DFT results

* Rb2VTeSe2 [C2/m]: r2SCAN+rVV10 magnitude of m_s(V) with SOC 0.50 μB
* Ni3Co2Te8 [C2/m]: DFT (r2SCAN) magnitude of m_s(Co) with SOC 0.36 μB
* Rb4Ac3PuO8 [R-3m]: DFT (r2SCAN) magnitude of m_s(Pu) with SOC 4.28 μB, total spin magnetic moment with spin-orbit coupling 4.85 μB per formula unit
* Am2GeMoO8 [I-4]: DFT (r2SCAN) magnitude of m_s(Am) with SOC 5.28 μB, total spin magnetic moment with spin-orbit coupling 11.68 μB per formula unit
* Li3YNp2Se6 [C2/m]: DFT (r2SCAN) magnitude of m_s(Np) with SOC 3.59 μB, total spin magnetic moment with spin-orbit coupling 7.76 μB per formula unit
* TaV3Mn4 [Pmmm]: DFT (r2SCAN) magnitude of m_s(Ta) with SOC 0.60 μB, magnitude of m_s(V) with SOC 1.95 μB, total spin magnetic moment with spin-orbit coupling 1.73 μB per formula unit
* Li3MnAmN3 [R-3]: DFT (r2SCAN) magnitude of m_s(Mn) with SOC 1.98 μB, magnitude of m_s(Am) with SOC 5.47 μB
* W2Fe21P6 [Fm-3m]: DFT (r2SCAN) magnitude of m_s(W) with SOC 0.44 μB, total spin magnetic moment with spin-orbit coupling 37.55 μB per formula unit
* CsCuPaSe3 [Cmcm]: r2SCAN+rVV10 magnitude of m_s(Pa) with SOC 0.89 μB
* Tl3PaU2Te6 [C2/m]: r2SCAN+rVV10 magnitude of m_s(Pa) with SOC 1.26 μB, magnitude of m_s(U) with SOC 2.62 μB
* Ni4Pt4Cu5 [I4/m]: DFT (r2SCAN) magnitude of m_s(Ni) with SOC 0.87 μB, magnitude of m_s(Pt) with SOC 0.18 μB, total spin magnetic moment with spin-orbit coupling 3.94 μB per formula unit
* NiIr [P-6m2]: DFT (r2SCAN) magnitude of m_s(Ni) with SOC 0.97 μB, magnitude of m_s(Ir) with SOC 0.57 μB, total spin magnetic moment with spin-orbit coupling 1.49 μB per formula unit
* BiCmO2Cl2 [P4mm]: DFT (r2SCAN) Cm spin moment magnitude (with SOC) 6.24 μB
* HfTi4Ir [C2/m]: DFT (r2SCAN) magnitude of m_s(Ti) with SOC 0.28 μB
* Cs2PuO4 [I4/mmm]: DFT (r2SCAN) magnitude of m_s(Pu) with SOC 1.71 μB
* NiRu2Ir2 [C2/c]: DFT (r2SCAN) magnitude of m_s(Ni) with SOC 0.37 μB, total spin magnetic moment with spin-orbit coupling 0.67 μB per formula unit
* CsNa2HgF6 [C2/m]: DFT (r2SCAN) magnitude of m_s(Hg) with SOC 0.33 μB
* CsSrPuBr6 [P-31c]: r2SCAN+rVV10 magnitude of m_s(Pu) with SOC 4.64 μB, total spin magnetic moment with spin-orbit coupling 4.86 μB per formula unit
* W3Co20B6 [Fm-3m]: DFT (r2SCAN) magnitude of m_s(W) with SOC 0.20 μB, total spin magnetic moment with spin-orbit coupling 20.07 μB per formula unit
* Tl3MnCl5 [I4/mcm]: r2SCAN+U+rVV10 magnitude of m_s(Mn) with SOC 4.31 μB
* NaHgMnCl5 [C2/c]: r2SCAN+U+rVV10 magnitude of m_s(Mn) with SOC 4.31 μB
* Ca2FePt3Si4 [P-4m2]: DFT (r2SCAN) magnitude of m_s(Fe) with SOC 2.51 μB
* Rb2HgNpCl6 [R-3]: r2SCAN+rVV10 magnitude of m_s(Np) with SOC 2.73 μB, total spin magnetic moment with spin-orbit coupling 2.87 μB per formula unit
* Tl2Cu3RuF12 [C2/m]: DFT (r2SCAN) magnitude of m_s(Cu) with SOC 0.76 μB, magnitude of m_s(Ru) with SOC 1.17 μB, total spin magnetic moment with spin-orbit coupling 2.99 μB per formula unit